Calculated properties

Crystal  Symmetry  System  Method  Remark  Result
triclinic LaNiO2(O2)  P-1  -  Boltzmann equation in r2SCAN+U  -  wave-like tunneling fraction of the lattice thermal conductivity at 300 K from the Boltzmann transport equation with r2SCAN+U 2.73 %; mean relative phonon linewidth at 300 K (BTE, r2SCAN+U) 2.53 %
half-Heusler NbFeSb  -  temperature: 300, bands: hse06, carriers: electrons, doping: 19  perturbation theory (r2SCAN)  -  electronic contribution to the dielectric constant as entered in AMSET 22.0
monoclinic CsRb4SnP3  P21/c  -  r2SCAN+rVV10  -  κ_lat along the a axis at 300 K from the phonon Boltzmann equation in r2SCAN 0.38 W/mK; r2SCAN lattice thermal conductivity κL in the b direction at 300 K from the phonon Boltzmann equation 0.40 W/mK; c-axis phonon thermal conductivity κph at T = 300 K (Boltzmann transport equation, r²SCAN meta-GGA) 0.36 W/mK; r2SCAN BTE mean free path Λ50 at 50% thermal conductivity accumulation at 300 K 16.4 nm; r2SCAN-BTE orientationally averaged lattice thermal conductivity at 300 K in the isotopically pure limit 0.38 W/mK; fractional four-phonon contribution to the inverse lifetime of heat-carrying phonons at 300 K from Boltzmann transport theory at the r2SCAN level 11.9 %
monoclinic Ag2HgP8  P21/c  -  DFT-r2SCAN  -  mass per unit volume 4.97 g/cm³; signed distance to the hull of all other phases (positive above) 38 meV atom⁻¹; cohesive energy 3.05 eV atom⁻¹
monoclinic AlBO3  Cc  -  DD-RSH-CAM  -  calculated band gap 10.1 eV
rhombohedral LiCrO2  R-3m  temperature: 300  Boltzmann equation in PET-OMat, on a structure that the potential relaxed and DFT didn't  -  average phonon thermal conductivity at 300 K from Boltzmann transport with an ML potential 7.93 W/mK; lattice thermal conductivity along the most conductive direction at 300 K from the Boltzmann transport equation with a machine-learned potential 10.12 W/mK; κL along the lowest-κ direction at 300 K (MLIP, BTE) 3.54 W/mK; ratio of κL along the most conductive direction to that along the least conductive at 300 K (Boltzmann transport, ML interatomic potential) 2.86; average isotopically pure lattice thermal conductivity at 300 K (BTE, machine-learning potential) 8.01 W/mK; MLIP-predicted mean relative line width of the phonon modes at 300 K from the Peierls-Boltzmann equation 4.35 %
LuMgHgAuS4  P2/m  -  HSEsol  -  volume per atom 24 A^3/atom
cubic IrPTe  P213  temperature: 300  Boltzmann equation in r2SCAN  -  mean phonon thermal conductivity at 300 K calculated with the r2SCAN functional 36.3 W/mK; lattice thermal conductivity along the least conductive direction at 300 K (BTE, r2SCAN) 36.27 W/mK; ratio of κL in the most conductive direction to that in the least conductive at 300 K (Boltzmann transport, r²SCAN) 1.00; average relative linewidth ⟨Γ/ω⟩ at 300 K from the r2SCAN phonon Boltzmann equation 0.20 %; fractional contribution of intermode tunnelling to κph at T = 300 K from the phonon Boltzmann equation in r2SCAN 0.00 %
hexagonal Ni3In2Ga  P-6m2  -  phonons alone in r2SCAN, at 300 K  -  r2SCAN electron mean free path at 300 K 14.7 nm
Sn3S4  C2/m  -  AMSET without the carriers' screening of phonons (r2SCAN's bands fitted to HSE06's, with spin-orbit coupling)  -  μh (AMSET, 300 K) 76 cm²/Vs; peak thermoelectric power factor (PF) for holes calculated with AMSET at 300 K 4.2 μW/(cm K²); S (AMSET, p = 10¹⁹ cm⁻³, T = 300 K) 201 uV/K; figure of merit zT at 300 K and optimal hole doping, using an assumed value of κl 0.11; hole drift mobility along the second-best axis at T = 300 K from AMSET 39 cm²/Vs; inverse hole lifetime due to polar phonons in the impurity-free crystal at 300 K 59.7 per ps
monoclinic La3TaV2O9  P21/c  -  r2SCAN+U  -  net spin moment 0.0 μB/atom
cubic Ba8Au4AsP3  Pm-3m  temperature: 300  r2SCAN+rVV10  -  highest principal lattice thermal conductivity (LTC) at 300 K from an r2SCAN phonon BTE calculation 1.14 W/mK; r2SCAN-BTE orientationally averaged lattice thermal conductivity at 300 K in the isotopically pure limit 1.14 W/mK; fractional four-phonon contribution to the inverse lifetime of heat-carrying phonons at 300 K from Boltzmann transport theory at the r2SCAN level 13.2 %; r2SCAN BTE mean free path Λ50 at 50% thermal conductivity accumulation at 300 K 5.7 nm; κ_lat along the a axis at 300 K from the phonon Boltzmann equation in r2SCAN 1.14 W/mK; r2SCAN lattice thermal conductivity κL in the b direction at 300 K from the phonon Boltzmann equation 1.14 W/mK
hexagonal GdTa7O19  P-6c2  -  DFT-r2SCAN  the magnetic order is undecided  largest site-resolved magnetic moment 6.90 μ_B; saturation magnetisation μ_0M_s 0.24 T; lowest energy among non-FM spin configurations, referenced to FM 0.0 meV per magnetic atom
Cs3InV2O8  P-3m1  -  DFT-r2SCAN  -  formation energy -2.4 eV atom⁻¹
rhombohedral Ba8Bi10O27  R-3  -  r2SCAN, from the Fermi surface  -  average Drude plasma frequency 1.08 eV
cubic ScO(211) slab  Fm-3m  -  DFT-r2SCAN  -  E_surf 1.2 J m-2
rhombohedral InGaSeS  R3m  -  HSE06+D3  -  volume per atom 24 A^3/atom
monoclinic GaAlO3  Cc  -  DFT-r2SCAN  -  total (electronic + ionic) dielectric constant 6
Mo2Si3As3SeS3  P-6  (10-13) surface  r2SCAN+D4  may be polar  E_surf 0.9 J m-2
monoclinic Ca2B2O5  P21/c  -  DFT-r2SCAN  -  B0 89 GPa
tetragonal K2(NO3)(N3)  P-421m  -  r2SCAN+rVV10  -  mass per unit volume 2.28 g/cm³; signed distance to the hull of all other phases (positive above) 72 meV atom⁻¹; cohesive energy 4.00 eV atom⁻¹
rhombohedral ThMgAsN  R-3m  temperature: 300  DFT-HSE06  -  κL,c (300 K, BTE, HSE06) 4.98 W/mK
tetragonal LaDyTi2O5S2  I4mm  -  DFT-HSE06  4f levels left out  calculated minimum direct energy gap 1.87 eV; calculated Eg^SOC 1.80 eV
tetragonal YSbTe  P4/nmm  -  r2SCAN+rVV10  -  mass per unit volume 6.70 g/cm³; signed distance to the hull of all other phases (positive above) -68 meV atom⁻¹; cohesive energy 4.53 eV atom⁻¹; total density of states (TDOS) at EF 0.17 per eV per atom